{"compound": "BiAlO3", "space_group": "R-3, no. 148", "system": "temp. 600 K", "method": "r²SCAN+rVV10", "cubic forces at classical thermal displacements percent of harmonic": 19, "four phonon percent of heat carrying phonons scattering": 4, "tunnelling percent of conductivity": 6}